Computed values

[HSE06] monoclinic MgHgS2 (space group No. 8): computed bandgap energy = 2.5 eV